First-principles data

Q: What does GGA-PBEsol give for V6Mo3AlZn2 [Immm]?
A: The avg. distance from Zn to its 8 NNs is 2.603 Å.